Computed values

Compound	Space group	Theory	Remark	Result
Sc2Hf3ZrN6	C2/m	DFT-r2SCAN	-	elastic stiffness constant C11 493 GPa; elastic stiffness constant C12 127 GPa; elastic stiffness constant C13 142 GPa; elastic stiffness constant C22 492 GPa; elastic stiffness constant C23 143 GPa; elastic stiffness constant C33 471 GPa
Cs8ZrMo6O24	C2/m	r2SCAN + spin-orbit coupling	-	spin splitting of the valence band 0.00 meV; k-linear spin-splitting coefficient of the valence band 0.00 eV Å; conduction-electron spin splitting 0.00 meV; spin-splitting strength α in the conduction band 0.00 eV Å
alpha-Ta2C	P-3m1	DFT-r2SCAN	-	density of states at the Fermi level 0.21 per eV per atom
SmPdSb	P63/mmc	DFT-r2SCAN	-	⟨V_Bader⟩(Sm) 19.3 Å^3; ⟨V_Bader⟩(Pd) 23.0 Å^3; ⟨V_Bader⟩(Sb) 28.8 Å^3
VMoPt4	P4/mmm	DFT-r2SCAN	-	density of states at the Fermi level 0.63 per eV per atom
LaPdPt3B	P6/mmm	DFT-r2SCAN	-	free-carrier plasma frequency 3.83 eV; RMS Fermi velocity 5.53 ×10⁵ m/s; ρ·λ 20.3 ×10⁻¹⁶ Ω m²; lowest free-carrier plasma energy 2.62 eV; maximum Drude plasma frequency 5.51 eV; resistivity–mean free path product along the best axis 10.8 ×10⁻¹⁶ Ω m²
Y4Sc3S8	C2/m	DFT-r2SCAN	-	K0 86 GPa
EuThGe2O7	C2	DFT-HSE06	-	calculated VBM–CBM gap 1.6 eV
CaPd4As3	P4/mmm	DFT-r2SCAN	-	formation energy from the elements -0.6 eV per atom
PdTeSe2	P2/c	DFT-r2SCAN	-	formation energy from the elements -0.2 eV per atom
Ta2RhPt6	C2/m	DFT-r2SCAN	-	density of states at the Fermi energy including spin-orbit interaction 0.50 per eV per atom; cohesive energy per atom with spin-orbit coupling (SOC) 6.33 eV per atom
hannayite ((NH4)2Mg3(HPO4)4·8H2O)	-	DFT-HSE06	-	calculated VBM–CBM gap 7.1 eV
MgMn4Cr2O12	C2	r2SCAN+U+rVV10	-	pressure derivative of the band gap -2.7 meV/GPa; calculated V(dE_g/dV) 0.18 eV; calculated direct band gap deformation potential ∂Eg,dir/∂ln V 0.08 eV; volume dependence of the magnetic moment, ∂ln m/∂ln V 0.14; bulk modulus under hydrostatic loading 65.9 GPa
Tl5TaSe6	C2/m	r2SCAN+rVV10	-	absorption cross section per unit volume of a small sphere in water from 400 to 700 nm 14 μm²/μm³; absorption cross section per unit volume of a small sphere in water from 700 to 1350 nm 8.1 μm²/μm³
C6H4LiNO3	C2/c	r2SCAN + spin-orbit coupling	-	spin splitting of the valence band 0.00 meV; k-linear spin-splitting coefficient of the valence band 0.00 eV Å; conduction-electron spin splitting 0.00 meV; spin-splitting strength α in the conduction band 0.00 eV Å
Fr2LiTlBr6	Fm-3m	r2SCAN+rVV10	-	electron DOS mass mde 0.29 m₀; 300 K effective density of conduction-band states NC 4e+18 cm⁻³; CB1–CB2 separation 4.49 eV; hole effective mass mp* 1.8 m₀; effective hole mass for density of states calculations 6.9 m₀; effective DOS Nv (T = 300 K) 4.5e+20 cm⁻³
V4Ni15Cu	P4/mmm	DFT-r2SCAN	-	magnetic moment 0.0 μB per atom
Mn(HF2)F3	C2/c	r2SCAN+U+rVV10	-	first-neighbor distance r(H–F) 1.14 Å; first-neighbor distance r(Mn–F) 1.75 Å
PdPtB	Fdd2	DFT-r2SCAN	-	Re εr at 633 nm wavelength -1.9; imaginary part of the dielectric function at 633 nm 18
TaMoTe4	Pmn21	r2SCAN+rVV10	-	formation energy from the elements -0.4 eV per atom
GdFeC2	Amm2	DFT-r2SCAN	-	electric field gradient Vzz at C 2.08 ×10²¹ V/m²; EFG asymmetry parameter η at the C site 0.66
Hf4InC2Bi	P-6m2	DFT-r2SCAN	-	ρ × λ (worst axis) 89.1 ×10⁻¹⁶ Ω m²
Ba3ZnTiWO9	P63mc	DFT-r2SCAN	-	first-neighbor distance r(Ti–O) 1.84 Å; first-neighbor distance r(W–O) 1.88 Å; first-neighbor distance r(Zn–O) 2.06 Å; first-neighbor distance r(Ba–O) 2.87 Å
Sr3CaO4	Pm-3m	r2SCAN shifted to the HSE06 gap	-	optical absorption edge at 10 μm⁻¹ (direct transitions only) 5.38 eV; direct absorption coefficient at 589 nm 0.00 per μm; maximum theoretical PV efficiency for a 0.5-micrometer-thick absorber (direct absorption only) 0.0 %
ZrRh2IrB	P4/mmm	DFT-r2SCAN	-	interband imaginary permittivity ε″ at 3 eV 32; interband imaginary permittivity ε″ at 5 eV 11
BaCaSn	Pnma	DFT-r2SCAN	-	volume 38 Å³ per atom
K2NiAs2	Cmcm	r2SCAN+rVV10 shifted to the HSE06 gap	-	static refractive index n(0) 2.74; ε∞ 7.53; real refractive index (589 nm) 4.00; zero-frequency electronic birefringence Δn(0) 0.255; optical birefringence at 589 nm 1.338; optical absorption edge at 1 μm⁻¹ (direct transitions only) 1.94 eV
Sc3Rh2Ge4	C2/m	DFT-r2SCAN	-	free-carrier plasma frequency 2.82 eV; RMS Fermi velocity 2.99 ×10⁵ m/s; ρ·λ 21.1 ×10⁻¹⁶ Ω m²; lowest free-carrier plasma energy 1.93 eV; maximum Drude plasma frequency 3.32 eV; resistivity–mean free path product along the best axis 15.5 ×10⁻¹⁶ Ω m²
Ag3ClF3	P-1	DFT-r2SCAN	-	effective electron mass at 6° to the [110] direction 1.7 m₀; electron effective mass at 17° from the c axis 7.1 m₀; mn* at 31° to the bc-plane normal 15 m₀
Pd5TlTe	P4/mmm	DFT-r2SCAN	-	tellurium 5s occupation number per atom 1.7; occupied Te 5s band centre relative to EF -13.20 eV; tellurium 5p occupation number per atom 4.0; occupied Te 5p band centre relative to EF -5.14 eV
LaRhPtSn2	P4/nmm	DFT-r2SCAN	-	lanthanum 5d occupation number per atom 2.0; occupied La 5d band centre relative to EF -2.51 eV; lanthanum 4f occupation number per atom 0.2; occupied La 4f band centre relative to EF -1.88 eV; rhodium 4d occupation number per atom 8.4; occupied Rh 4d band centre relative to EF -2.54 eV
Mg2Ni3Sn	R-3m	DFT-r2SCAN	metallic, and in good metals electrons carry most of the heat	bulk modulus divided by modulus of rigidity 1.96; speed of longitudinal sound waves 5.56 km s⁻¹; S-wave velocity VS 3.06 km s⁻¹; average elastic wave velocity vm 3.41 km s⁻¹; characteristic Debye temperature Θ 412 K; glass limit of κ_lat 1.1 W/(m·K)